- Ga2La2Zn (C2/m): r2SCAN worst-axis resistivity scaling figure of merit ρ0 × λ 35.8 ×10⁻¹⁶ Ω m², transport spin polarisation 22 %
- PaRb3S6Sc2 (C2/m): r²SCAN+rVV10 worst-axis resistivity scaling figure of merit ρ0 × λ 276 ×10⁻¹⁶ Ω m²
- AlC2CuTi4 (P-6m2): r2SCAN worst-axis resistivity scaling figure of merit ρ0 × λ 32.0 ×10⁻¹⁶ Ω m², transport spin polarisation 16 %
- Ru2Si4Zr3 (C2/m): r2SCAN worst-axis resistivity scaling figure of merit ρ0 × λ 41.7 ×10⁻¹⁶ Ω m²
- Ba6Cl2STe3 (C2/m): r²SCAN+rVV10 worst-axis resistivity scaling figure of merit ρ0 × λ 34.7 ×10⁻¹⁶ Ω m²
- MnPPd (P-62m): r2SCAN worst-axis resistivity scaling figure of merit ρ0 × λ 41.7 ×10⁻¹⁶ Ω m²
- Y2MnNiAl4 (Amm2): r2SCAN worst-axis resistivity scaling figure of merit ρ0 × λ 62.7 ×10⁻¹⁶ Ω m²
- FeIrRhW (I-4m2): r2SCAN worst-axis resistivity scaling figure of merit ρ0 × λ 9.42 ×10⁻¹⁶ Ω m², transport spin polarisation 0.0 %
- In5Zr2 (P4/mbm): r2SCAN worst-axis resistivity scaling figure of merit ρ0 × λ 55.8 ×10⁻¹⁶ Ω m²
- AsFe2NY (Cmcm): r2SCAN worst-axis resistivity scaling figure of merit ρ0 × λ 74.1 ×10⁻¹⁶ Ω m²
- FeMnRu2 (Imm2): r2SCAN worst-axis resistivity scaling figure of merit ρ0 × λ 18.4 ×10⁻¹⁶ Ω m²
- BaInSn (P3m1): r2SCAN worst-axis resistivity scaling figure of merit ρ0 × λ 29.2 ×10⁻¹⁶ Ω m²
- C3Hf4Ta2Zn3 (C2/c): r2SCAN worst-axis resistivity scaling figure of merit ρ0 × λ 40.4 ×10⁻¹⁶ Ω m²
- In5Mg2 (P4/mbm): r2SCAN worst-axis resistivity scaling figure of merit ρ0 × λ 11.1 ×10⁻¹⁶ Ω m²
- HfPdGa (P-62c): r2SCAN worst-axis resistivity scaling figure of merit ρ0 × λ 105 ×10⁻¹⁶ Ω m²
- Ba2Bi3Pd5 (Ibam): r²SCAN+rVV10 worst-axis resistivity scaling figure of merit ρ0 × λ 44.3 ×10⁻¹⁶ Ω m²